formula  functional  remark  result
P63/mmc C(0001) on Fm-3m MgSe(100)  r2SCAN+rVV10 with HSE06 band edges  this method failed a lab check: a barrier's change between two metals on one substrate  n-type Schottky barrier height 1.40 eV; p-type Schottky barrier height 1.14 eV
Pnma PtSi(011) on Pmc21 AlInN2(110) [wurtzite (10-10)]  r2SCAN+rVV10 with HSE06 band edges  this method failed a lab check: a barrier's change between two metals on one substrate  n-type Schottky barrier height 0.170 eV; p-type Schottky barrier height 2.34 eV
P6/mmm NdGa2(0001) on R-3m RbLaS2(0001)  r2SCAN+rVV10 with HSE06 band edges  this method failed a lab check: a barrier's change between two metals on one substrate; 4f levels left out  n-type Schottky barrier height -0.0538 eV; p-type Schottky barrier height 3.48 eV
CaTi2O4(001) [Cmcm]/SnO2(100) [P4_2/mnm] Schottky contact  r2SCAN+rVV10 with HSE06 band edges  this method failed a lab check: a barrier's change between two metals on one substrate  n-type Schottky barrier height -0.637 eV; p-type Schottky barrier height 3.49 eV
Pnma Co2Si(100) on C2/c SrSiO3(11-1)  r2SCAN+rVV10 with HSE06 band edges  this method failed a lab check: a barrier's change between two metals on one substrate  n-type Schottky barrier height 2.11 eV; p-type Schottky barrier height 4.34 eV
monolayer MoSe2 on Ti(10-10)  r2SCAN+rVV10 with HSE06 band edges  the sheet didn't stay whole; this method failed a lab check: a barrier's change between two contacts, against spectra  n-type Schottky barrier height 0.920 eV; p-type Schottky barrier height 0.885 eV
Au(111) [Fm-3m]/InGaZnO4(11-20) [R3m] Schottky contact  r2SCAN+rVV10 with HSE06 band edges  this method failed a lab check: a barrier's change between two metals on one substrate  n-type Schottky barrier height 1.01 eV; p-type Schottky barrier height 1.98 eV
Fm-3m ScS(100) on P212121 BaGeO3(001)  r2SCAN+rVV10 with HSE06 band edges  this method failed a lab check: a barrier's change between two metals on one substrate  n-type Schottky barrier height 0.225 eV; p-type Schottky barrier height 5.28 eV
P6/mmm TaB2(0001) on P-4m2 AlGaAs2(100) [zincblende (110)], fit 2  r2SCAN+rVV10 with HSE06 band edges  this method failed a lab check: a barrier's change between two metals on one substrate  n-type Schottky barrier height 0.476 eV; p-type Schottky barrier height 1.27 eV
Re(10-10) [P6_3/mmc]/BP(110) [F-43m] Schottky contact, coincidence cell 2  r2SCAN+rVV10 with HSE06 band edges  this method failed a lab check: a barrier's change between two metals on one substrate  n-type Schottky barrier height 1.33 eV; p-type Schottky barrier height 0.618 eV
Cu(111) [Fm-3m]/SrZn2As2(0001) [P-3m1] Schottky contact  r2SCAN+rVV10 with HSE06 band edges  this method failed a lab check: a barrier's change between two metals on one substrate  n-type Schottky barrier height 0.303 eV; p-type Schottky barrier height 0.785 eV
In(101) on HfSiO4(101) (zircon structure)  r2SCAN+rVV10 with HSE06 band edges  -  n-type Schottky barrier height 2.91 eV
Lu5Si3/Ge(100)  r2SCAN with HSE06 band edges  -  n-type Schottky barrier height 0.246 eV; p-type Schottky barrier height 0.407 eV
Pnma IrGe(011) on Pnma YCrO3(001)  r2SCAN+rVV10 with HSE06 band edges  this method failed a lab check: a barrier's change between two metals on one substrate  n-type Schottky barrier height 1.97 eV; p-type Schottky barrier height 2.47 eV
LaRh2(111) [Fd-3m]/Ge2As2Te5(0001) [P-3m1] Schottky contact  r2SCAN+rVV10 with HSE06 band edges  this method failed a lab check: a barrier's change between two metals on one substrate  n-type Schottky barrier height 0.0115 eV; p-type Schottky barrier height 0.440 eV
HfN(100)/ML SnSe2 junction  r2SCAN+rVV10 with HSE06 band edges  the sheet didn't stay whole; this method failed a lab check: a barrier's change between two contacts, against spectra  n-type Schottky barrier height 0.0561 eV; p-type Schottky barrier height 1.38 eV
Hf3Te2(001) [I4/mmm]/GaP(110) [F-43m] Schottky contact  r2SCAN+rVV10 with HSE06 band edges  this method failed a lab check: a barrier's change between two metals on one substrate  n-type Schottky barrier height 1.08 eV; p-type Schottky barrier height 1.13 eV
CuTe(001) [Pmmn]/HfO2(111) [P2_1/c] Schottky contact  r2SCAN+rVV10 with HSE06 band edges  this method failed a lab check: a barrier's change between two metals on one substrate  n-type Schottky barrier height 2.63 eV; p-type Schottky barrier height 3.03 eV
Ca on Ga2AsSb(110)  r2SCAN with HSE06 band edges  this method failed a lab check: a barrier's change between two contacts on one III–V crystal; this method failed a lab check: a barrier's change between two nitrides or other such compounds on Si or Ge  n-type Schottky barrier height 0.0820 eV; p-type Schottky barrier height 0.330 eV
TiSi2(001) [Fddd]/ZnSiAs2(110) [I-42d] Schottky contact  r2SCAN+rVV10 with HSE06 band edges  this method failed a lab check: a barrier's change between two metals on one substrate  n-type Schottky barrier height 1.01 eV; p-type Schottky barrier height 0.679 eV
Ru(0001)/ML SnS junction  r2SCAN+rVV10 with HSE06 band edges  the sheet didn't stay whole; this method failed a lab check: a barrier's change between two contacts, against spectra  n-type Schottky barrier height 0.880 eV; p-type Schottky barrier height 1.26 eV
NiSi2(111) [Fm-3m]/Er2O2Se(0001) [P-3m1] Schottky contact  r2SCAN+rVV10 with HSE06 band edges  this method failed a lab check: a barrier's change between two metals on one substrate; 4f levels left out  n-type Schottky barrier height 0.230 eV; p-type Schottky barrier height 2.74 eV
Zr5Si3(0001) [P6_3/mcm]/CdS(10-10) [P6_3mc] Schottky contact  r2SCAN+rVV10 with HSE06 band edges  this method failed a lab check: a barrier's change between two metals on one substrate  n-type Schottky barrier height 0.0253 eV; p-type Schottky barrier height 2.17 eV
Ni2Si(101) [Pnma]/KAuO2(011) [Pmmm] Schottky contact  r2SCAN+rVV10 with HSE06 band edges  this method failed a lab check: a barrier's change between two metals on one substrate  n-type Schottky barrier height 1.37 eV; p-type Schottky barrier height 1.53 eV